Calculated properties

Formula, Space group, Theory, Result
LaAu₂ZnAl, "I4̄m2, tetragonal", PET-OMAD-S (machine-learned potential), Hill shear modulus 11.62 GPa; Young's modulus (Voigt–Reuss–Hill average) 33.43 GPa; elastic constant C11 92.00 GPa; elastic constant C12 88.88 GPa; elastic constant C13 88.18 GPa; elastic constant C33 120.5 GPa
V₄Cr₃Mo₂, "Cm, monoclinic", SevenNet-l3i5 (machine-learned potential), Hill shear modulus 46.59 GPa; Young's modulus (Voigt–Reuss–Hill average) 130.4 GPa; highest phonon frequency at q = 0 for the cell used in the calculation 266.4 cm⁻¹; energy relative to the composition-weighted average of V₄Mo₅ and V₄Cr₅ in their C2/m forms 23.34 meV atom⁻¹; νH 0.400; vL (polycrystal) 6.021 km/s